DFT results

crystal  space group  case  experiment  theory  remark  result
actinium(III) oxide (Ac2O3)  P4_2/nmc, no. 137  (101) facet  -  HSE06, as a correction to r2SCAN  -  ionization energy of the lowest-energy surface (HSE06) 5.46 eV; EA (HSE06) 1.80 eV
CoCu6Sn6Sb2  P-3m1, no. 164  -  -  r²SCAN  the magnetic order is undecided  maximum on-site magnetic moment 0.49 Bohr magnetons; magnetisation μ0M 0.00 T; modulus of the electron spin polarization P(EF) 0.00 %; energy change from FM to the most stable non-FM ordering -1 meV per magnetic atom
HfSeS  P-3m1, no. 164  -  -  r²SCAN  -  average volume per atom 25.0 A^3/atom
Tl2Se  P63/mmc  -  -  r2SCAN+rVV10  -  bulk elastic modulus 16 GPa
KLiSiAs2  Fddd  (001) surface  -  r²SCAN  may be polar  surface energy σ 0.71 J/m^2
molybdenum dioxide (MoO2)  I4/m, no. 87  -  -  a learned potential, on slabs that it relaxed and DFT didn't  -  area-weighted surface energy of the Wulff shape (MLIP-relaxed slabs, no DFT relaxation) 1.24 J/m^2; area fraction of the dominant facet family in the Wulff shape (MLIP-relaxed slabs, no DFT relaxation) 19 %; flatness of the Wulff construction from slabs optimized with a machine-learned interatomic potential and not with DFT 1; Wulff shape elongation (MLIP-relaxed slabs, no DFT relaxation) 1.32; sphericity Ψ of the Wulff construction from slabs optimized with a machine-learned interatomic potential and not with DFT 0.95
Ba2PdSi  P2_1/m, no. 11  -  -  r²SCAN  -  total magnetic moment per atom 0.00 Bohr magnetons per atom
RuRh3P3  Pnma  -  -  r²SCAN  -  shear elastic modulus 67 GPa; Young's modulus 183 GPa
rhombohedral elemental mercury  -  (0001) facet  Hg (solid, R-3m): work function = 4.49 eV  r2SCAN+rVV10  -  E_vac − EF 4.67 eV
Fe3Ni20B6  Fm-3m, no. 225  (111) facet  -  r²SCAN  on (111), O next to Ni, H to Fe and Ni  dissociative adsorption barrier of gas-phase H2O (r2SCAN) 0.11 eV; dissociation barrier of adsorbed H2O (r2SCAN) 0.82 eV; TS energy for H2O bond scission calculated with the r2SCAN meta-GGA 0.11 eV
Ni2GeO4  Imma  -  -  r2SCAN+U  -  elongation of the equilibrium crystal shape 1.07; proportion of the equilibrium particle surface occupied by the dominant facet type 41 %; weighted surface energy of the Wulff shape 1.67 J/m^2; E_form (5 nm NP) -1.434 eV atom⁻¹; sphericity (Wulff construction) 0.94
NaY2S3  P-3m1, no. 164  (01-13) facet  -  r²SCAN  -  E_vac − EF 2.47 eV